gas-phase ion-pair formation e⁻ + SnCl2(NMe2) → SnCl(NMe2)⁺ + Cl⁻ + e⁻ by ωB97M-V//ωB97X-D3(BJ) (remark: not checked against measurements; a structure keeps a stray imaginary mode) => thermochemical threshold at 0 K 6.49 eV
clean Ru(0001), bis(ethylcyclopentadienyl)ruthenium adsorbed on a full inhibitor layer of butanethiol (bound by BuSH → C4H9S* + ½ H2; 5.7 per nm²), slab cell with a surface area of 1.57 nm² by r²SCAN+rVV10 => interatomic distance of the closest molecule–inhibitor hydrogen–hydrogen pair 2.16 Å, precursor Ru height relative to the top of the undisturbed layer (highest heavy atom) 3.6 Å, sum of the Bader net atomic charges over the adsorbed molecule 0.01 e
H-terminated Ge(111) surface, one H atop each top Ge atom, after I substitution of 2.4 H nm⁻², reaction H(surface) + 1/2 I2(g) → I(surface) + 1/2 H2(g), A = 1.25 nm² per surface cell by HSE06//r²SCAN+rVV10 (remark: r2SCAN+rVV10 missed its lab check on metals) => mean reaction energy between zero coverage and this coverage -0.88 eV
bare W(110), MoCl5 adsorbed on a full inhibitor layer of benzaldehyde (bound by benzaldehyde → C7H5O* + ½ H2; 2.0 per nm²), less one molecule per cell,, 1.48 nm² cell by optB88-vdW//r²SCAN+rVV10 (remark: not checked against measurements) => adsorption energy of the intact molecule, negative when bound -6.08 eV
α-quartz SiO2 (P3_221), complex of a B-for-Si substitution and H at an interstitial site, charge +1, spin 1/2, about C1 symmetry, nucleus: O with 1 B at 1.37 Å and 1 Si at 1.63 Å, 2.38 Å from the atom with the most spin by r²SCAN on HSE06 geometries (remark: HSE06, which gave the structure, may spread the hole too far) => oxygen-17 quadrupole coupling constant (QCC) -6.03 MHz, spin density integrated over the atom's Voronoi cell 0.043 electrons
N dangling bond (backed by three Ga) with added H near the interface of SiO2 on the polar faces of Al0.25Ga0.75N, at a depth of 1.1 Å in Al0.25Ga0.75N, measured from interface 2 between its N face (000-1) and SiO2 by r²SCAN (remark: one site in one model; a lower structure may be missing; not checked against measurements) => binding energy (positive if bound) relative to interstitial H 4.8 Å into the Al0.25Ga0.75N (Fermi level at the VBM of Al0.25Ga0.75N) 1.76 eV, binding energy (positive if bound) relative to interstitial H 4.8 Å into the Al0.25Ga0.75N (Fermi level at mid-gap of Al0.25Ga0.75N) 3.21 eV, binding energy (positive if bound) relative to interstitial H 4.8 Å into the Al0.25Ga0.75N (Fermi level at the CBM of Al0.25Ga0.75N) 2.15 eV
H3PO4-assisted hydrolysis of the B-O bond in B(OH)2-OSi(OH)3 (a borosilicate glass cluster model) in aqueous solution, 3 additional explicit H₂O, etchant at 1 mol L⁻¹, alternative pathway (associative) rather than the lowest found by PBE0-D3(BJ)/SMD//B3LYP-D4 (remark: this method missed its lab check) => effective activation Gibbs energy at 25 °C (maximum rise above the lowest preceding minimum, reactants included) 47.8 kJ mol⁻¹
reaction PbF4(g) → PbF3(g) + F(g) by r²SCAN-D4//ωB97X-D3(BJ) (remark: not checked against measurements) => D_0 2.94 eV
inelastic electron–B2Br4 collision yielding the cation BBr2⁺ and the anion BBr2⁻ in the gas phase, parent molecule: diboron tetrabromide by ωB97M-V//ωB97X-D3(BJ) (remark: not checked against measurements) => thermochemical threshold at 0 K 9.76 eV
InGaZnO4 (amorphous), Ga atom (bonded to 4 O; 3.33 Å from the defect) at interstitial H (charge -1; as H on metal; nearest metals In at 1.9 Å, In at 2.0 Å, Zn at 3.3 Å, Zn at 3.3 Å and Ga at 3.3 Å) by r²SCAN (remark: such values missed their lab check; a learned potential made the glass; usually not the lowest form at this charge) => ⁷¹Ga quadrupolar coupling constant C_Q 21.1 MHz, asymmetry η_Q of the quadrupole coupling tensor 0.72
fluorite-type CoSi2, complex of a Nb-for-Co substitution and a missing Co atom, in the lowest-lying minimum on its diffusion path by RPBE (remark: a rival form or path lies close; not checked against measurements) => lowest principal value of the force dipole tensor (positive when it dilates the crystal) 6.3 eV, middle principal value of the elastic dipole tensor P_ij (positive = expands the crystal) 11.0 eV, highest principal component of the elastic dipole tensor, P_max (positive for expansion of the host) 11.3 eV
the gas-phase reaction SiMeCl3 + HF → SiMeFCl2 + HCl by ωB97M(2)//PBE0-D3(BJ) => reaction enthalpy change, ΔH_rxn (298 K) -50.0 kJ mol⁻¹
gas-phase oxidative addition Ir(acac)(cod) + NH3 → IrH(acac)(NH2)(cod), acac: acetylacetonate, cod: 1,5-cyclooctadiene by r²SCAN-D4//ωB97X-D3(BJ) (remark: the same calculation in ωB97M-V missed its lab check on activation energies) => ΔH‡(298 K) relative to separated reactants on the singlet surface 116.6 kJ mol⁻¹
layered hexagonal (held flat) ZnO with Mg on 50% of the cation sites, clamped to the wurtzite phase's (0001) plane at +2% biaxial strain, one quasi-random Zn24Mg24O48 cell by r²SCAN+rVV10 => effective CN of Zn 3.8, average bond length of Zn 1.951 Å, effective CN of Mg 4.3, average bond length of Mg 1.964 Å, effective CN of O 4.0, average bond length of O 1.959 Å
(0001) face of beta-Si3N4 carrying 6.0 OH and 6.0 NH groups per square nanometer, etch step (*N)SiF3 + HF(g) → *NH + SiF4(g) (HF breaking the last Si-N back bond; once the site has reacted with 2 HF), 1.50 nm² slab model by transition-state theory on HSE06-D3(BJ)//r²SCAN+rVV10 with a ωB97M-V cluster correction (remark: r2SCAN+rVV10 missed its lab check on barriers; a higher saddle may lie on the way; the reference surface relaxed to a lower form; the surface is metastable, as it has a lower form) => log₁₀ of the barrier-crossing rate (s⁻¹ per free site) from the gas phase at 25 °C and 1 Torr -6.6, log₁₀ of the barrier-crossing rate (s⁻¹ per free site) from the gas phase at 250 °C and 1 Torr -3.0, log₁₀ of the barrier-crossing rate (s⁻¹ per free site) from the gas phase at 600 °C and 1 Torr -1.1, log10(k/s⁻¹) for barrier crossing from the adsorbed state at 25 °C -6.2, log10(k/s⁻¹) for barrier crossing from the adsorbed state at 250 °C 1.5, log10(k/s⁻¹) for barrier crossing from the adsorbed state at 600 °C 5.6
the gas-phase insertion WOF4 + SiH2 → WO(SiH2F)F3 by ωB97M-V//ωB97X-D3(BJ) (remark: this method missed its lab check on transition metals' reaction enthalpies) => enthalpy change from reactants to products at 298 K -216.0 kJ mol⁻¹, reaction Gibbs energy Δ_rG at 100 °C and 1 bar -165.6 kJ mol⁻¹, reaction Gibbs energy Δ_rG at 200 °C and 1 bar -151.5 kJ mol⁻¹, reaction Gibbs energy Δ_rG at 300 °C and 1 bar -137.5 kJ mol⁻¹, reaction Gibbs energy Δ_rG at 400 °C and 1 bar -123.5 kJ mol⁻¹